Simulation summary

α-cristobalite SiO2(101) with an F coverage of 4.9 nm⁻², ligand transfer F* + SnCl4 → Cl* + SnFCl3, which hands Cl to a top Si atom (originally bonded to 3 O and 1 F), 1.63 nm² surface cell by r2SCAN+rVV10 -> r(Cl-Si) at the TS, bond formed 2.23 Å, r(Sn-F) at the TS, bond formed 2.12 Å, r(Sn-Cl) at the TS, bond broken 2.55 Å, r(F-Si) at the TS, bond broken 1.90 Å, lower bound on the imaginary frequency of the first-order saddle point 41 cm^-1